Calculated properties

r2SCAN disordered spins, mean field gives alpha-MoCl3 [C2/m] (transition: Néel) a mean-field Néel temperature from disordered spins of 633 K.